First-principles data

1. fluorinated Al$_{2}$O$_{3}$(0001) (α phase) with 5.1 terminal and 5.1 bridging F atoms/nm², recoil ejection of F from the surface, F knocked outward at 0° to the surface normal, starting 2.33 Å below the highest atom, 3 F-Al bonds to the substrate, 1.37 nm² supercell at 0 K: r2SCAN molecular dynamics (remark: not checked against measurements) outward kinetic energy of the emitted fluorine atom far from the surface, estimated for a recoil of 14.99 eV 0.68 eV
2. initially bare Al(100), then modified (added F: 0.8 per nm²), recoil ejection of F from the surface, kick along the outward normal to the F atom, which has 2 F-Al bonds to the surface and is outermost, 1.27 nm² cell at 0 K: r2SCAN molecular dynamics (remark: not checked against measurements) outward kinetic energy of the emitted fluorine atom far from the surface, estimated for a recoil of 7.637 eV 2.10 eV